Computed values

crystal	space group	theory	enthalpy of formation [eV/atom]
SnSi4Se6S4	I-4	DFT-HSE06	-0.58
Sr6La2Al4O15	C2	DFT-HSE06	-3.10